With r2SCAN ΔSCF on r2SCAN+rVV10 geometries, we obtain for a surface Al atom (bonded to 5 Al, and to C of the adsorbate; 0.4 Å above the adsorbate-free surface's top heavy atom) beside reacted Mo(CO)6 (split into C6MoO5 (on Al) and O (on Al)) on adsorbate-free Al (111) facet (coverage = 0.91/nm2) (remark: its lab check passed, but had no case like this; other products may be lower) a core-level Al 2p3/2 binding energy (from the Fermi level, calibrated to one measured line) of 72.55 eV, a core-level Al 2p3/2 binding-energy shift (relative to the substrate's own line) of -0.10 eV, an initial-state part of the Al 2p3/2 shift (relative to the substrate's own line) of -0.22 eV and a final-state (screening) part of the Al 2p3/2 shift (relative to the substrate's own line) of 0.12 eV. Calculations on an Al atom (bonded to 3 I, and to 3 O of the surface) of intact adsorbed AlI3 on hydroxyl-covered (0001) face of alpha-Al2O3 bearing 15.3 bridged OH groups per square nanometre (coverage = 0.73/nm2) with HSE06 ΔSCF on r2SCAN+rVV10 geometries (remark: its lab check passed, but had no case like this; its calibration, in a metal, may not carry over) yield a core-level Al 2p3/2 binding energy (from the vacuum level of the adsorbate-free surface, calibrated to one measured line) of 78.79 eV.